Simulation summary

When C substituting for Si close to the interface of SiO2 with the polar 4H-SiC surfaces (0.8 Å into the 4H-SiC from interface 1, the Si face, (0001), of 4H-SiC against SiO2) is calculated with TASK (remark: one site in one model; the same calculation in HSE06 missed its lab check), the transition level above valence band of 4H-SiC (0/-2) is 2.56 eV.